crystal  symmetry  theory  remark  ΔEf [eV/atom]  experiment
MgV2O6  C2/m  WC  doubtful: it includes the strain energy of another functional's geometry  -2.45  formation enthalpy = -526.19 kcal/mol, or -2.5353 eV/atom (298 K)
Cs2AgBr  R3m  MACE-MPA-0 (machine-learned potential)  -  -0.89  -
HfScCoNi  Amm2  r²SCAN  -  -0.32  -
RhPdAs  F-43m  vdW-DF2  doubtful: it includes the strain energy of another functional's geometry  0.08  -
CdHg2ZnTeS3  Cm  rMS-RPBEl  doubtful: it includes the strain energy of another functional's geometry  -0.26  -
MgSnP2O8  C2/m  r2SCAN+D3(BJ)  doubtful: it includes the strain energy of another functional's geometry  -2.46  -
Nb2ZnCl6  C2/m  HSE06+D3(BJ)  -  -1.28  -
Rh8CuAu  P4/m  HSE06  -  0.09  -